NbWO4 in Cmmm, +1.2% (001) biaxial strain by GGA-PBE -> average DOS within approximately ±0.2 eV of the Fermi level 0.511 states/eV per atom, strain energy per atom 5.395 meV per atom, average of the two in-plane principal stresses (tension taken as positive) 6.080 GPa